Compound, Space group, Case, Functional, Remark, Energy difference ΔE with respect to the R32 arrangement having 67% dissimilar-atom pairs [meV per atom]
As3Ba2Cu3Sr, R32, R32 atomic arrangement with 58% mixed pairs, HSE12s, doubtful: it includes the strain energy of another functional's geometry, -1.378